tetragonal ZrMn3Ni12 (space group P4/mmm, #123)
functional: DFT (r2SCAN)
Bader partial charge averaged over Zr sites: 1.56 e
Bader partial charge averaged over Mn sites: 0.68 e
Bader partial charge averaged over Ni sites: -0.30 e

monoclinic Ba3SiO3(PO4)(OH) (space group C2, #5)
functional: DFT (r2SCAN)
Bader partial charge averaged over Ba sites: 1.65 e
Bader partial charge averaged over H sites: 0.59 e
Bader partial charge averaged over Si sites: 3.29 e
Bader partial charge averaged over P sites: 3.85 e
Bader partial charge averaged over O sites: -1.58 e